First-principles data

Crystal	System	Functional	Mean Al-O bond length between added atoms and the substrate [Å]
fluorite PtAl2(110) with 8.1 O atoms per nm², deposited at random and annealed	mean over 2 configurations, 148 Å² surface unit cell	DFT-r2SCAN	1.80